Computed values

scalar-relativistic r²SCAN gives a single gas-phase pair of neutral C and Mg atoms (spin treatment: unrestricted, state: lowest found) (remark: spin-contaminated, so the true ground state's may differ) a net number of unpaired spins (1.4 Å apart) of 2, a net number of unpaired spins (1.5 Å apart) of 2, a net number of unpaired spins (1.6 Å apart) of 2, a net number of unpaired spins (1.8 Å apart) of 2 and a net number of unpaired spins (2 Å apart) of 2. scalar-relativistic CCSD(T) predicts that a single gas-phase pair of neutral V and Tc atoms (spin treatment: unrestricted, state: lowest found) (remark: unlike r2SCAN's) has a net number of unpaired spins (0.45 Å apart) of 2 and a net number of unpaired spins (0.5 Å apart) of 2. scalar-relativistic CCSD(T) gives a single gas-phase pair of neutral Y and Rh atoms (spin treatment: unrestricted, state: lowest found) (remark: less sure, as one determinant describes the pair poorly; unlike r2SCAN's) a net number of unpaired spins (0.6 Å apart) of 0.00. scalar-relativistic Hartree-Fock gives a single gas-phase pair of neutral C and Ba atoms (spin treatment: unrestricted, state: lowest found) (remark: unlike r2SCAN's) a net number of unpaired spins (0.15 Å apart) of 0.00, a net number of unpaired spins (0.25 Å apart) of 0.00, a net number of unpaired spins (0.7 Å apart) of 2, a net number of unpaired spins (1.8 Å apart) of 2 and a net number of unpaired spins (2 Å apart) of 4. scalar-relativistic r²SCAN gives a single gas-phase pair of neutral He and Cs atoms (spin treatment: unrestricted, state: lowest found) a net number of unpaired spins (2.8 Å apart) of 1, a net number of unpaired spins (3 Å apart) of 1, a net number of unpaired spins (3.25 Å apart) of 1 and a net number of unpaired spins (3.5 Å apart) of 1. scalar-relativistic PBE0 predicts that an isolated pair of neutral Ag and Cd atoms (lowest electronic state found, spin-unrestricted) (remark: unlike r2SCAN's) has a net number of unpaired spins (0.45 Å apart) of 1. scalar-relativistic LDA gives an isolated pair of neutral Mo and Ir atoms (lowest electronic state found, spin-unrestricted) (remark: unlike r2SCAN's) a net number of unpaired spins (0.35 Å apart) of 3. scalar-relativistic r²SCAN gives a single gas-phase pair of neutral Cl and V atoms (spin treatment: unrestricted, state: lowest found) a net number of unpaired spins (0.2 Å apart) of 2, a net number of unpaired spins (0.25 Å apart) of 0.00, a net number of unpaired spins (0.3 Å apart) of 0.00, a net number of unpaired spins (0.35 Å apart) of 0.00, a net number of unpaired spins (0.4 Å apart) of 2 and a net number of unpaired spins (0.45 Å apart) of 2. scalar-relativistic r²SCAN predicts that a single gas-phase pair of neutral Fe and Kr atoms (spin treatment: unrestricted, state: lowest found) has a net number of unpaired spins (2 Å apart) of 4, a net number of unpaired spins (2.2 Å apart) of 4, a net number of unpaired spins (2.4 Å apart) of 4, a net number of unpaired spins (2.6 Å apart) of 4, a net number of unpaired spins (2.8 Å apart) of 4 and a net number of unpaired spins (3 Å apart) of 4. scalar-relativistic LDA predicts that a single gas-phase pair of neutral K and W atoms (spin treatment: unrestricted, state: lowest found) (remark: unlike r2SCAN's) has a net number of unpaired spins (1.8 Å apart) of 3. scalar-relativistic r²SCAN gives an isolated pair of neutral Ru and Pd atoms (lowest electronic state found, spin-unrestricted) (remark: spin-contaminated, so the true ground state's may differ) a net number of unpaired spins (0.6 Å apart) of 2. scalar-relativistic CCSD(T) gives an isolated neutral Ru–Ru atom pair (spin treatment: unrestricted, state: lowest found) (remark: unlike r2SCAN's) a net number of unpaired spins (0.7 Å apart) of 4 and a net number of unpaired spins (2 Å apart) of 0.00. scalar-relativistic MP2 gives a single gas-phase pair of neutral Ti and Tl atoms (spin treatment: unrestricted, state: lowest found) (remark: unlike r2SCAN's) a net number of unpaired spins (1.8 Å apart) of 5, a net number of unpaired spins (2.2 Å apart) of 1 and a net number of unpaired spins (2.4 Å apart) of 3. scalar-relativistic r²SCAN gives a single gas-phase pair of neutral He and Mg atoms (spin treatment: unrestricted, state: lowest found) a net number of unpaired spins (0.05 Å apart) of 2, a net number of unpaired spins (0.07 Å apart) of 2, a net number of unpaired spins (0.1 Å apart) of 2, a net number of unpaired spins (0.125 Å apart) of 2, a net number of unpaired spins (0.15 Å apart) of 2 and a net number of unpaired spins (0.2 Å apart) of 2. scalar-relativistic r²SCAN predicts that a single gas-phase pair of neutral Sb and Pb atoms (spin treatment: unrestricted, state: lowest found) has a net number of unpaired spins (1.6 Å apart) of 1, a net number of unpaired spins (1.8 Å apart) of 1, a net number of unpaired spins (2 Å apart) of 1, a net number of unpaired spins (2.2 Å apart) of 1 and a net number of unpaired spins (2.4 Å apart) of 1. scalar-relativistic PBE0 predicts that a single gas-phase pair of neutral P and Sc atoms (spin treatment: unrestricted, state: lowest found) (remark: unlike r2SCAN's) has a net number of unpaired spins (0.3 Å apart) of 4, a net number of unpaired spins (1.2 Å apart) of 0.00, a net number of unpaired spins (1.3 Å apart) of 0.00 and a net number of unpaired spins (1.6 Å apart) of 2. scalar-relativistic LDA predicts that an isolated pair of neutral Xe and Pb atoms (lowest electronic state found, spin-unrestricted) (remark: unlike r2SCAN's) has a net number of unpaired spins (0.6 Å apart) of 2. scalar-relativistic CCSD(T) predicts that a single gas-phase pair of neutral V and Te atoms (spin treatment: unrestricted, state: lowest found) (remark: unlike r2SCAN's) has a net number of unpaired spins (1.4 Å apart) of 3. scalar-relativistic MP2 predicts that a single gas-phase pair of neutral Cr and Co atoms (spin treatment: unrestricted, state: lowest found) (remark: unlike r2SCAN's) has a net number of unpaired spins (1.2 Å apart) of 1, a net number of unpaired spins (1.3 Å apart) of 1 and a net number of unpaired spins (1.4 Å apart) of 1. scalar-relativistic r²SCAN gives a single gas-phase pair of neutral As and Pt atoms (spin treatment: unrestricted, state: lowest found) a net number of unpaired spins (1.4 Å apart) of 1, a net number of unpaired spins (1.5 Å apart) of 1, a net number of unpaired spins (1.6 Å apart) of 1, a net number of unpaired spins (1.8 Å apart) of 1 and a net number of unpaired spins (2 Å apart) of 1. scalar-relativistic r²SCAN gives an isolated neutral Fe–Fe atom pair (spin treatment: unrestricted, state: lowest found) a net number of unpaired spins (0.6 Å apart) of 4, a net number of unpaired spins (0.7 Å apart) of 4, a net number of unpaired spins (0.8 Å apart) of 4, a net number of unpaired spins (0.9 Å apart) of 2, a net number of unpaired spins (1 Å apart) of 2 and a net number of unpaired spins (1.1 Å apart) of 2. scalar-relativistic MP2 predicts that a single gas-phase pair of neutral B and Sc atoms (spin treatment: unrestricted, state: lowest found) (remark: unlike r2SCAN's) has a net number of unpaired spins (0.2 Å apart) of 0.00. scalar-relativistic r²SCAN gives a single gas-phase pair of neutral Na and Ni atoms (spin treatment: unrestricted, state: lowest found) a net number of unpaired spins (0.45 Å apart) of 1, a net number of unpaired spins (0.5 Å apart) of 1, a net number of unpaired spins (0.6 Å apart) of 1, a net number of unpaired spins (0.7 Å apart) of 1, a net number of unpaired spins (0.8 Å apart) of 1 and a net number of unpaired spins (0.9 Å apart) of 1. scalar-relativistic CCSD(T) predicts that a single gas-phase pair of neutral Zn and Sr atoms (spin treatment: unrestricted, state: lowest found) (remark: unlike r2SCAN's) has a net number of unpaired spins (2.4 Å apart) of 0.00 and a net number of unpaired spins (2.6 Å apart) of 0.00.